First-principles data

r2SCAN run on Σ5 (210)[001] symmetric tilt boundary in fcc Cu containing interstitial H, uniaxial tensile strain along the GB normal at 0 K with fixed transverse dimensions, one hydrogen atom per 0.14 nm² of GB, bicrystal of 30 sites, 3.6 Å wide at its narrowest, 12 Å between GBs, strain measured from the undoped bicrystal's length finished: distance between the Cu-H neighbours that the load stretches most (at 0% strain) = 2.03 Å, radius of the largest void, to the nearest nucleus (at 0% strain) = 2.0 Å